Q: What does transition-state theory on ωB97M-V//r2SCAN+rVV10 with a CCSD(T) cluster correction give for the etch step (*O)3Si(OH) + HF(g) + H2O(g) → (*O)2SiF(OH) + *OH + H2O(g) (HF breaking the Si-O back bond, with H2O as the proton's relay) on OH-terminated a-SiO2, 4.1 OH/nm² (at a site where one Si atom starts bonded to O at 1.60, O at 1.63, O at 1.64, O at 1.64 Å, 1.45 nm² cell) (remark: r2SCAN+rVV10 missed its lab check on barriers; a higher saddle may lie on the way; one patch of a glass that a learned potential made; one site of one small amorphous model; the products lie above the transition state; the surface is metastable, as it has a lower form)?
A: The lg(k/s⁻¹) at 25 °C, reactant already adsorbed is -5.6, the lg(k/s⁻¹) at 250 °C, reactant already adsorbed is 2.2 and the lg(k/s⁻¹) at 600 °C, reactant already adsorbed is 6.3.